Calculated properties

diffusion of the pair of substitutional Co and a vacancy on Al sites along the Σ3 (111)[1-10] symmetric tilt grain boundary in CsCl-type IrAl by RPBE (remark: not checked against measurements; the defect probably lies lower away from the boundary; its electronic state is unsure) => point-defect segregation energy from bulk IrAl (negative if exothermic) 1.93 eV